First-principles data

Calculations on Pm-3m YbHg(100) on Fm-3m ScS(100) with r2SCAN+rVV10 yield a work of separation of 1.61 J/m², a shortest distance across of 2.71 Å and a contact potential of 0.422 eV.